Computed values

Formula; Symmetry; Case; Method; Result
Pt5Cr; P4/mmm; -; hybrid DFT (HSE06); net spin moment 0.30 Bohr magnetons per atom
KMg4SbBi2; P4/mmm; ε_[001] = +0.8%, uniaxial; hybrid DFT (HSE06); "computed direct band gap 1.278 eV; total energy per atom referenced to zero strain 0.206 meV atom⁻¹; uniaxial stress (tension positive) 0.260 GPa"